We ran ωB97X-D3(BJ) on the transition structure for RuO2(OHCH2O)(OH) formation by gas-phase addition of CH3OH to RuO4 (reaction path with spin multiplicity 1) (remark: spin-contaminated) and found that its magnitude of the imaginary frequency is 1224 cm-1, its total Hirshfeld charge on the first reactant's atoms is -0.23 e and its magnitude of the net spin population on the first reactant's atoms is 0.47.
When CH3C(O)2CHC(CH3)O* on Cu(111) is calculated with rev-vdW-DF2, the shortest bond from adsorbate O to surface Cu is 1.96 Å, the longest C-C bond length within the adsorbate is 1.53 Å and the longest C-O bond length within the adsorbate is 1.45 Å.
When an O vacancy defect (Vac_O) in beta-gallia (C2/m, No. 12) (at the O site with 3 Ga neighbors (average distance 1.91 Å), spin moment 0 μB in the +2 charge state and 1 μB in the +1 charge state, with the +2 charge state in a metastable structure) is calculated with r²SCAN (remark: one charge is never the lowest (negative U); one vibration describes it poorly; from an extrapolated curve; such values missed their lab check), the Huang Rhys factor (charge +1, from the geometry of charge +2) is 87.
We ran HSE06 on r2SCAN+rVV10 geometries on a free-standing (100) film of 2 cation layers cut from monoclinic (P21/c) HfO2 (bare) (remark: not checked against measurements) and found that its surface energy (mean of both faces) is 1.68 J/m2, its energy relative to the bulk monoclinic (P21/c) phase is 1426.4 meV per cation and its magnitude of the difference between its faces' vacuum levels is 0.00 eV.
We ran r²SCAN on calcium fluoride (CaF2) (Fm-3m, No. 225) (fluorite, sheared on the (001) plane in the [100] direction, all other stresses relaxed to zero) and found that its strain normal to the plane (at 1.4% shear strain) is 0.0 %, its strain normal to the plane (at 3.5% shear strain) is 0.0 %, its strain normal to the plane (at 7% shear strain) is 0.1 %, its strain normal to the plane (at 10.5% shear strain) is 0.1 %, its strain normal to the plane (at 14% shear strain) is 0.3 % and its strain normal to the plane (at 17.5% shear strain) is 0.5 %.
When a Rh dopant on a Ga site (Rh_Ga) in IGZO (InGaZnO4) (P2/m, No. 10) (Ga and Zn ordered in rows, charge +1, spin 1/2, about Cs symmetry, nucleus: Ga with 4 O at 1.88 to 1.91 Å, 3.15 Å from the atom with the most spin) is calculated with PBEsol on HSE06 geometries, the net spin on the atom (in its Voronoi cell) is -0.001 electrons.
When the reaction BCl2(NH2)(g) → BCl(NH2)(g) + Cl(g) is calculated with PBE0-D3(BJ)//ωB97X-D3(BJ) (remark: not checked against measurements), the bond dissociation energy at 0 K is 5.10 eV.
We ran HSE06-D3(BJ)//r2SCAN+rVV10 on the etch step (*Si)SiH3 + H(g) → *Si• + SiH4(g) (H• breaking the last Si-Si back bond; once the site has reacted with 2 H2) on H-covered Si0.5Ge0.5(100) surface (2×1, 1 H on each dimer atom) (at a site with one Si that starts bonded to H at 1.48, H at 1.49, H at 1.49 and Si at 2.35 Å, whose 2.35 Å bond breaks, 1.22 nm² cell) (remark: its k-points omit Γ, so the gap may be too wide; may include the relief of strain in an etched pit; one random arrangement of the alloy) and found that its computed gap of the thin slab with its surface states (after the step, with any gaseous product gone) is 1.17 eV, its highest occupied level of the slab (after the step, with any gaseous product gone, relative to vacuum) is -4.92 eV and its lowest unoccupied level of the slab (after the step, with any gaseous product gone, relative to vacuum) is -3.75 eV.
We ran optB88-vdW//r2SCAN+rVV10 on the reaction O-H* + MoCl5 → O-MoCl4* + HCl on OH-terminated amorphous Al2O3 (7.2 OH nm⁻²) (1.11 nm² surface unit cell) (remark: r2SCAN+rVV10 missed its lab check on barriers; a higher saddle may lie on the way; one patch of a glass that a learned potential made; other bonds change too; the slab has a lower form) and found that its transition-state energy (relative to the separated reactants) is -1.23 eV.
When the reaction RuCp2 → C10H9Ru* + H* (by C-H scission; RuCp2 = bis(cyclopentadienyl)ruthenium) at a full inhibitor layer of bis(dimethylamino)dimethylsilane (bound by SiMe2(NMe2)2 → SiC6H17N2* + ½ H2; 1.9 per nm²) on bare Ru(0001) (1.57 nm² cell, gas at 10 Pa) is calculated with transition-state theory on rev-vdW-DF2//r2SCAN+rVV10 (remark: not checked against measurements; an unconfirmed saddle; assumes that the H is carried off; the inhibitors move aside, over an unknown barrier; with estimated vibrations), the log10 of the net rate per site in s⁻¹, ignoring competing reactions (150 °C) is -8.4, the log10 of the net rate per site in s⁻¹, ignoring competing reactions (250 °C) is -6.9 and the log10 of the net rate per site in s⁻¹, ignoring competing reactions (350 °C) is -5.8.
When a single Au adatom on Au(111) with the in-plane lattice compressed by 1.5% in both directions is calculated with RPBE (remark: not checked against measurements), the hopping diffusion barrier in the easiest direction is 0.097 eV.
When a surface Si atom (bonded to 4 Ni and Si, and to N of the adsorbate; level with the adsorbate-free surface's top heavy atom) beside intact adsorbed HNEt2 on bare NiSi(010), in the setting Pnma, whose b is the shortest axis (coverage 0.89 per nm²) is calculated with r2SCAN ΔSCF on r2SCAN+rVV10 geometries (remark: its lab check passed, but had no case like this; the thin slab distorts; the surface is metastable, as it has a lower form), the core-level Si 2p3/2 binding energy (from the Fermi level, calibrated to one measured line) is 99.81 eV, the core-level Si 2p3/2 binding-energy shift (relative to the substrate's own line) is 0.25 eV, the initial-state part of the Si 2p3/2 shift (relative to the substrate's own line) is 0.16 eV and the final-state (screening) part of the Si 2p3/2 shift (relative to the substrate's own line) is 0.09 eV.
When a surface Al atom (bonded to 3 N, and to O of the adsorbate; 0.1 Å above the adsorbate-free surface's top heavy atom) beside reacted MoO2Cl2 (split into ClMoO2 (on Al and N) and Cl (on Al)) on clean (10-10) surface of AlN (surface coverage 1.08 nm⁻²) is calculated with r2SCAN ΔSCF on r2SCAN+rVV10 geometries (remark: its lab check passed, but had no case like this; other products may be lower), the core-level Al 2p3/2 binding-energy shift (relative to the substrate's own line) is 0.81 eV, the initial-state part of the Al 2p3/2 shift (relative to the substrate's own line) is 0.60 eV and the final-state (screening) part of the Al 2p3/2 shift (relative to the substrate's own line) is 0.21 eV.
We ran r²SCAN on La_Ti in a-TiN (average over sites) (remark: a learned potential made the glass) and found that its Bader charge of La is 1.67 e, its Bader volume of La is 18.1 Å³, its magnetic moment of La is 0.0 μB and its distance from La to its nearest atom is 2.31 Å.
We ran r2SCAN+rVV10 on polar o-Hf0.5Zr0.5O2 with 12.5% of the cations replaced by Ce (relaxed lattice parameters and positions (zero stress), one Hf14Zr14Ce4O64 SQS, no configurational averaging) and found that its effective coordination number of Ce is 6.7, its mean bond length of Ce is 2.269 Å, its effective coordination number of Hf is 6.8, its mean bond length of Hf is 2.137 Å, its effective coordination number of Zr is 6.7 and its mean bond length of Zr is 2.149 Å.
When the aqueous cleavage of the Si-O bond of Si(OSiH3)2(OH)-OSiH3 (a cluster model of SiO2) by water (helped by H2SO4) (3 further explicit waters, etchant at 1 mol/L, its parts already together, associative path) is calculated with r2SCAN-D4/SMD//B3LYP-D4 (remark: this method missed its lab check; in ωB97M-V/SMD it lies below a neighboring minimum, so is no barrier from that side), the Gibbs energy of the second transition state relative to the separated reactants (H transfer, 25 °C) is 62.7 kJ/mol.
When *CH3CH2C(O)CHCHCCHCH → *CH3CH2C(O)CCHCCHCH + *H over Mo(110) is calculated with RPBE//rev-vdW-DF2, the activation barrier from the adsorbed reactant is 0.36 eV.
When H on S's site in free-standing monolayer 2H-WS2 is calculated with r2SCAN+rVV10 (remark: such values missed their lab check), the transition level above valence band (+1/0) is 0.55 eV, the transition level below conduction band (+1/0) is 1.42 eV, the transition level relative to the vacuum level (+1/0) is -5.40 eV, the transition level above valence band (0/-1) is 1.66 eV, the transition level below conduction band (0/-1) is 0.32 eV and the transition level relative to the vacuum level (0/-1) is -4.29 eV.
When SnPd (Pnma, No. 62) (r2SCAN-optimized geometry with lattice parameters b < a < c) is calculated with PBEsol + Boltzmann transport with a constant mean free path (remark: the same calculation in r2SCAN missed its lab check), the apparent carrier density from the size of the mean Hall coefficient at 295 K is 4.14 ×10²² cm⁻³ and the Hall mobility at 295 K per nm of mean free path is 0.895 cm²/(V s).
When the reaction CoCp(CO)2 → CoC7H5O2* (in which the surface's Si-N bond parts; CoCp(CO)2 = dicarbonyl(cyclopentadienyl)cobalt) on a-Si3N4 with an areal density of 4.3 per nm² for NH2 and 4.3 per nm² for NH (1.16 nm² surface unit cell) is calculated with HSE06-D3(BJ)//r2SCAN+rVV10 (remark: not checked against measurements; its edge-sharing tetrahedra may be unusually reactive; one patch of a glass that a learned potential made; the slab has a lower form), the reaction energy (from the separated reactants to the adsorbed products, with the surface annealed) is -0.82 eV.
When anatase TiO2 with 1 Y for Ti and 1 Cl for O in 16 formula units (lowest arrangement found, stress-free, space group Pm) is calculated with DD-PBE0 on r2SCAN+rVV10 geometries (remark: not checked against measurements), the computed band gap is 3.65 eV.
We ran RPBE on iridium (Ir) (Fm-3m, No. 225) (uniaxial deformation normal to the (100) planes, Poisson effect suppressed) (remark: not checked against measurements; in r2SCAN an instability sets in before the peak) and found that its ideal strength in uniaxial strain (first peak of the true stress) is 51.5 GPa and its engineering tensile strain at the peak stress is 21 %.
We ran r2SCAN-D4//ωB97X-D3(BJ) on gaseous IrH(PF3)4 (name: hydridotetrakis(trifluorophosphine)iridium) (remark: not checked against measurements) and found that its vertical ionization energy is 9.18 eV, its adiabatic ionization energy is 8.11 eV, its adiabatic electron affinity is 1.03 eV and its anion vertical detachment energy is 3.76 eV.
When the etch step (*Ge)(*Si)SiF2 + HF(g) → (*Ge)SiF3 + *SiH (HF breaking the Si-Si back bond; once the site has reacted with 1 F2; Ge in place of one of the site's Si neighbours) on F-terminated Si(100)-(2×1) (one F per dimer atom) (1.18 nm² supercell) is calculated with HSE06-D3(BJ)//r2SCAN+rVV10 with a CCSD(T) cluster correction (remark: not checked against measurements), the adsorption energy before reaction (negative if bound) is -0.26 eV and the reaction energy (from the separated reactants to the product) is -1.25 eV.